DFT results

| crystal | case | functional | remark | result |
|---|---|---|---|---|
| α-cristobalite SiO2(101) at a coverage of 4.9 NH2 nm⁻² | gain peak (mostly the bend of NH bonded to Hf and Si) in the infrared difference spectrum (after less before, reacting groups only, field normal to the surface, 20 cm-1 line width) of the step N-H* + Hf(NEtMe)4 → N-Hf(NEtMe)3* + HNEtMe, cell area 1.6 nm² | r2SCAN+rVV10 | not checked against measurements; one of several forms of this termination; the product may have lower forms | IR intensity gain per cell, expressed as a single line of equal peak height 110 km/mol |
| W(110) (clean surface) | reaction HfCp(NMe2)3 → Hf(NMe2)3* + C5H5* (HfCp(NMe2)3 = (cyclopentadienyl)tris(dimethylamido)hafnium), 1.13 nm² supercell | rev-vdW-DF2//r2SCAN+rVV10 | r2SCAN+rVV10 missed its lab check on barriers; a higher saddle may lie on the way; crowded by its periodic images; the adsorbed molecule has a nearly broken bond; the saddle may be that of another motion | surface reaction barrier starting from the adsorbed state 1.25 eV |
| HfF4(100) slab | top Hf atom (originally bonded to 6 F) carrying 2 CH3COO (the surface has 2 F fewer), 1.52 nm² surface cell | r2SCAN+rVV10 | - | atomic charge of Hf from Bader analysis 2.92 e; total Bader charge of the ligands -1.27 e; outward atomic displacement of Hf -0.05 angstrom; shortest surface bond of the Hf atom 2.03 angstrom; remaining back-bond count of the Hf atom to the surface 5 |
| Ge(111):F (1 F per top Ge) | etch step (*Ge)3GeF + HF(g) → (*Ge)2GeF2 + *GeH (HF breaking the Ge-Ge back bond), 1.25 nm² surface cell | r2SCAN+rVV10 | a structure isn't fully relaxed | transition-state ZPVE relative to that of the separated reactants -0.07 eV; ZPE correction to the reactant adsorption energy 0.08 eV; ZPE(product) − ZPE(separated reactants) 0.01 eV |
| the gas-phase dissociative electron attachment e⁻ + WO2H(OiPr) → W(O)H(OiPr) + O⁻ | - | PBE0-D3(BJ)//ωB97X-D3(BJ) | not checked against measurements | thermodynamic energy threshold E_thr at 0 K 5.91 eV |
| the aqueous cleavage of the Si-O bond of Si(CH3)3-OH (a cluster model of a low-k organosilicate) by H3PO4 | 3 further explicit waters, etchant at 1 mol/L, direct path with no adduct | ωB97M-V/SMD//B3LYP-D4 | this method missed its lab check; the change with temperature is unreliable; a structure keeps a stray imaginary mode | Gibbs free energy barrier at 80 °C (largest rise from the reactants or any preceding minimum) 94.9 kJ mol⁻¹; log10(k_Eyring/s⁻¹) per bond at 80 °C with 1 mol/L etchant -1.2; Gibbs free energy barrier at 160 °C (largest rise from the reactants or any preceding minimum) 107.8 kJ mol⁻¹; log10(k_Eyring/s⁻¹) per bond at 160 °C with 1 mol/L etchant 0.0 |
| amorphous InGaZnO4 of low density (4.75 g/cm³) | Ga atom (bonded to 4 O at 1.81 to 1.90 Å) (the higher in coupling of 2 such), defect-free, quenched sample 8 | r2SCAN with semicore states | such values missed their lab check; a learned potential made the glass | C_Q (e²qQ/h) of ⁷¹Ga 28.3 MHz |
| reaction RhF(OH)(g) → Rh(OH)(g) + F(g) | - | CCSD(T)//ωB97X-D3(BJ) | not checked against measurements | D_0 4.44 eV |
| amorphous Al2O3 with 7.2 OH per nm² | reaction [C5H7O2]* + Mo(cht)(CO)3 → [C5H7O2]Mo(cht)(CO)2* + CO (Mo(cht)(CO)3 = tricarbonyl(cycloheptatriene)molybdenum) at a full inhibitor layer of acetylacetone (enol) (bound by Hacac + OH* → C5H7O2* + H2O; 3.6 per nm²), 1.11 nm² cell | ωB97M-V//r2SCAN+rVV10 | not checked against measurements; an unconfirmed saddle; one patch of a glass that a learned potential made; the slab has a lower form | ΔETS (vs. separated reactants) 0.85 eV; surface reaction barrier starting from the adsorbed state 1.62 eV |
| the gas-phase dissociative electron attachment e⁻ + C2H3F → CH2=CF⁻ + H | parent molecule: fluoroethylene | r2SCAN-D4//ωB97X-D3(BJ) | not checked against measurements | thermodynamic energy threshold E_thr at 0 K 3.27 eV |
| amorphous InZnO_x (In/Zn = 1/2) | Zn atom (with a share of the trapped electrons; neighbours O at 1.95, 2.03 and 2.06 Å; nearest metal In at 2.62 Å; 2.6 Å from the defect) at interstitial H (charge -1; as a hydroxyl; nearest metals Zn at 2.5 Å, Zn at 2.5 Å, Zn at 2.6 Å, Zn at 2.6 Å and In at 2.7 Å) | r²SCAN | not checked against measurements; a learned potential made the glass; it may ionize in a larger cell; metals trap two of the electrons, and in HSE06 such forms are almost never as stable as charge +1; without the cell's charged background, about 0.2 eV higher per unit of positive charge; with the core hole its sign may differ | initial-state Zn 1s core-level binding energy shift relative to the Zn average in the defect-free film 0.67 eV; initial-state Zn 1s core-level shift (CLS) from the same atom's binding energy in the pristine structure 0.42 eV |
| amorphous oxide with a metal composition of In:Ga:Zn = 2:1:1 | O atom (bonded to 3 In and 1 Ga; 3.05 Å from the defect) at an O vacancy holding one H (charge +1; as H on metal; the missing O was bonded to 1 In, 1 Ga and 1 Zn; nearest metals Ga at 1.8 Å, In at 2.3 Å, Zn at 2.6 Å, Ga at 3.3 Å and Zn at 3.5 Å) | r²SCAN | not checked against measurements; a learned potential made the glass; without the cell's charged background, about 0.2 eV higher per unit of positive charge; with the core hole its sign may differ | initial-state O 1s core-level binding energy shift relative to the O average in the defect-free film 0.10 eV; initial-state O 1s core-level shift (CLS) from the same atom's binding energy in the pristine structure 0.05 eV |